Calculated properties

With RPBE//rev-vdW-DF2, we obtain for H2 adsorbed on Si-terminated TaSi2(10-12) precovered with 5.2 Cl per nm² (1.53 nm² cell) (remark: a rough estimate, and no saddle) a molecular penetration barrier of the covering layer, gas-phase reference of 0.11 eV.